Relaxed structures from a DFT study of one Ne atom on free-standing graphene with a 16-atom hole (four rings, fused as in pyrene) whose 10 rim atoms are replaced by O

They can include metastable forms, forms that only their symmetry keeps from distorting, and reference structures, such as a clean host or a free molecule. Many lattices were held, and may come from another functional. Learned potentials proposed many of the starting structures, and made any amorphous part.

A sheet (102 C, 1 Ne and 10 O atoms), relaxed in r2SCAN+rVV10:
113
Lattice="19.6483 0 0 -9.8242 17.0159 0 0 0 14" pbc="T T F"
C 11.686 0.349 6.573
C 14.182 0.333 6.574
O 4.262 0.438 6.574
C 6.725 0.356 6.574
C 9.205 0.356 6.573
C 14.2 1.738 6.574
C 4.337 1.8 6.575
C 6.759 1.764 6.573
C 9.22 1.767 6.573
C 11.704 1.763 6.573
O 3.112 2.413 6.575
C 12.949 2.447 6.573
C 5.517 2.48 6.573
C 7.982 2.47 6.573
C 10.461 2.478 6.573
O 15.401 2.452 6.574
C 3.031 3.843 6.575
C 15.419 3.85 6.574
O -1.751 3.911 6.574
O 0.534 3.902 6.575
C 5.506 3.912 6.574
C 7.983 3.899 6.573
C 10.458 3.887 6.572
C 12.939 3.874 6.573
C 1.812 4.546 6.574
C 4.27 4.585 6.574
C 6.741 4.609 6.573
C 9.211 4.6 6.572
C 11.7 4.589 6.573
C 14.179 4.578 6.574
C 16.627 4.568 6.574
C -0.609 4.657 6.575
C -3.054 6.002 6.574
C -0.61 6.018 6.574
C 1.836 5.991 6.575
C 4.285 6.012 6.574
C 6.749 6.026 6.573
C 9.211 6.026 6.573
C 11.687 6.016 6.573
C 14.15 5.999 6.574
C -1.852 6.736 6.574
C 0.635 6.725 6.575
C 3.064 6.717 6.575
C 5.52 6.729 6.574
C 7.985 6.734 6.573
C 10.446 6.739 6.573
C 12.909 6.717 6.573
C 15.365 6.721 6.574
C -4.295 8.15 6.574
C -1.852 8.148 6.575
C 0.621 8.142 6.575
C 3.067 8.145 6.575
C 12.904 8.148 6.574
C 5.523 8.155 6.574
C 7.979 8.158 6.573
C 10.439 8.153 6.573
C -3.08 8.868 6.575
C -0.615 8.863 6.575
C 1.845 8.858 6.575
C 4.301 8.861 6.574
C 6.757 8.872 6.574
C 9.203 8.874 6.573
C 11.676 8.868 6.573
C 14.119 8.866 6.574
C -5.541 10.295 6.575
C -3.085 10.299 6.575
C -0.622 10.277 6.575
C 1.839 10.282 6.575
C 4.305 10.287 6.574
C 6.76 10.299 6.574
C 9.189 10.291 6.574
C 11.677 10.28 6.574
C -4.326 11.018 6.575
C -1.863 11.001 6.575
C 0.613 10.99 6.575
C 3.075 10.989 6.575
C 5.539 11.004 6.574
C 7.988 11.025 6.574
C 10.434 10.998 6.574
C 12.878 11.014 6.575
C -6.803 12.449 6.575
C -4.355 12.438 6.575
C -1.876 12.427 6.575
C 0.613 12.416 6.575
C 3.084 12.407 6.574
C 5.554 12.43 6.574
C 10.434 12.36 6.575
C 8.012 12.47 6.575
C -3.115 13.142 6.575
C -0.634 13.129 6.575
C 1.841 13.117 6.574
C 4.318 13.104 6.574
O 9.291 13.115 6.575
O 11.576 13.106 6.575
C -5.595 13.166 6.576
C 6.793 13.173 6.574
C -0.637 14.538 6.574
C 1.842 14.546 6.574
C 4.307 14.535 6.574
O -5.578 14.564 6.576
C -3.125 14.569 6.575
O 6.712 14.603 6.575
C 0.604 15.249 6.574
C 5.487 15.215 6.574
C -4.376 15.278 6.575
C -1.88 15.253 6.574
C 3.065 15.252 6.574
O 5.562 16.577 6.574
C -4.358 16.683 6.575
C -1.862 16.667 6.574
C 0.619 16.66 6.573
C 3.099 16.66 6.574
Ne -8.236 16.101 7.428

A sheet (102 C, 1 Ne and 10 O atoms), relaxed in r2SCAN+rVV10:
113
Lattice="19.6483 0 0 -9.8242 17.0159 0 0 0 14" pbc="T T F"
C 11.686 0.35 6.856
C 14.182 0.333 6.856
O 4.262 0.439 6.857
C 6.724 0.356 6.856
C 9.205 0.356 6.855
C 14.2 1.738 6.856
C 4.337 1.801 6.857
C 6.76 1.764 6.856
C 9.22 1.767 6.855
C 11.704 1.763 6.855
O 3.112 2.414 6.857
C 12.949 2.448 6.855
C 5.517 2.481 6.857
C 7.982 2.47 6.856
C 10.461 2.478 6.855
O 15.401 2.453 6.856
C 3.031 3.843 6.857
O -1.751 3.911 6.856
O 0.534 3.902 6.857
C 5.506 3.913 6.857
C 7.983 3.899 6.856
C 10.458 3.888 6.855
C 12.939 3.874 6.856
C 15.419 3.85 6.856
C 1.813 4.547 6.857
C 4.27 4.586 6.857
C 6.741 4.609 6.856
C 9.211 4.601 6.856
C 11.7 4.589 6.855
C 14.179 4.579 6.856
C 16.627 4.568 6.856
C -0.609 4.657 6.857
C -3.054 6.002 6.856
C -0.61 6.019 6.857
C 1.836 5.991 6.858
C 4.285 6.012 6.858
C 6.748 6.027 6.857
C 9.211 6.026 6.856
C 11.687 6.016 6.856
C 14.15 5.999 6.856
C -1.853 6.736 6.857
C 0.635 6.726 6.857
C 3.063 6.717 6.858
C 5.52 6.729 6.857
C 7.985 6.734 6.857
C 10.446 6.739 6.856
C 12.909 6.718 6.856
C 15.365 6.722 6.856
C -1.852 8.148 6.857
C 0.621 8.143 6.857
C 3.067 8.145 6.858
C 12.904 8.148 6.856
C -4.295 8.15 6.856
C 5.523 8.156 6.858
C 7.979 8.159 6.857
C 10.439 8.153 6.856
C -3.08 8.869 6.856
C -0.615 8.864 6.857
C 1.845 8.858 6.858
C 4.301 8.861 6.858
C 6.757 8.872 6.858
C 9.203 8.875 6.857
C 11.676 8.869 6.856
C 14.119 8.867 6.856
C -5.541 10.296 6.856
C -3.085 10.299 6.856
C -0.622 10.278 6.857
C 1.839 10.283 6.857
C 4.304 10.288 6.858
C 6.76 10.3 6.858
C 9.189 10.292 6.857
C 11.676 10.281 6.857
C -4.326 11.018 6.856
C -1.863 11.001 6.857
C 0.613 10.991 6.857
C 3.075 10.99 6.858
C 5.539 11.005 6.858
C 7.988 11.026 6.858
C 10.434 10.999 6.857
C 12.878 11.015 6.857
C -6.803 12.449 6.857
C -4.355 12.438 6.857
C -1.876 12.428 6.856
C 0.613 12.416 6.857
C 3.083 12.408 6.857
C 5.554 12.431 6.858
C 10.433 12.36 6.857
C 8.011 12.47 6.857
C -3.115 13.143 6.856
C -0.634 13.129 6.856
C 1.841 13.118 6.857
C 4.318 13.104 6.857
O 9.29 13.115 6.857
O 11.575 13.107 6.857
C -5.595 13.167 6.857
C 6.793 13.173 6.857
C -0.637 14.539 6.856
C 1.842 14.547 6.856
C 4.307 14.536 6.857
O -5.578 14.565 6.857
C -3.125 14.569 6.856
O 6.712 14.603 6.857
C 0.604 15.25 6.856
C 5.487 15.216 6.857
C -4.376 15.279 6.856
C -1.88 15.254 6.856
C 3.065 15.253 6.856
O 5.562 16.578 6.856
C -4.358 16.684 6.856
C -1.862 16.667 6.856
C 0.619 16.661 6.856
C 3.1 16.661 6.856
Ne -9.556 16.725 7.145
